We ran HSE06-D3(BJ)//r²SCAN+rVV10 on the etch step (*Si)2(*SiF)SiF + CF2(g) → (*Si)2SiF-CF2-*SiF (CF2 inserting into the Si-Si dimer bond) on Si(100)(2×1) with two F atoms per dimer (one on each Si) (1.18 nm² cell) (remark: its k-points omit Γ, so the gap may be too wide) and found that its calculated HOMO–LUMO gap of the thin slab before the step, including surface states is 1.88 eV, its slab HOMO energy vs. vacuum before the reaction step is -7.12 eV, its position of the slab's lowest empty level prior to reaction, with the vacuum level set to zero is -5.24 eV, its calculated transition-state bandgap of the thin slab with surface states is 1.89 eV and its calculated band gap of the thin slab with adsorbed products, including surface states is 1.96 eV. When the etch step (*O)SiF3 + HCl(g) + H2O(g) → *OH + H2O(g) + SiClF3(g) (HCl breaking the last Si-O back bond, with H2O as the proton's relay; once the site has reacted with 1 HF) on OH-terminated α-quartz SiO2(0001) (geminal silanols, 9.7 OH/nm²) (1.44 nm² cell) is calculated with HSE06-D3(BJ)//r²SCAN+rVV10, the calculated HOMO–LUMO gap of the thin slab before the step, including surface states is 7.45 eV, the slab HOMO energy vs. vacuum before the reaction step is -9.12 eV, the position of the slab's lowest empty level prior to reaction, with the vacuum level set to zero is -1.67 eV, the calculated electronic gap of the thin product slab (surface states included, no gas-phase products present) is 7.34 eV, the slab HOMO energy vs. vacuum after reaction, with any gas-phase product removed is -8.86 eV and the vacuum-referenced energy of the slab's lowest unoccupied state after reaction and desorption of any volatile product is -1.52 eV.